Simulation summary

monoclinic HfO<sub>2</sub>(001) after amination to coverages of 3.8 nm⁻² bridging NH<sub>2</sub> and 3.8 nm⁻² bridging OH, MoF6 adsorbed, 1.06 nm² cell by transition-state theory on r²SCAN+rVV10 (remark: not checked against measurements; includes a surface proton's move; the slab has a lower form) → E<sub>a</sub>(molecular desorption, 250 °C) in the Arrhenius rate law 1.40 eV, log10 of the prefactor of molecular desorption in s⁻¹ at 250 °C 17.8, log10 of the first-order rate constant for molecular desorption in s⁻¹ at 150 °C 1.1, log10 of the first-order rate constant for molecular desorption in s⁻¹ at 250 °C 4.3, log10 of the first-order rate constant for molecular desorption in s⁻¹ at 350 °C 6.4, log10 of the first-order rate constant for molecular desorption in s⁻¹ at 450 °C 8.0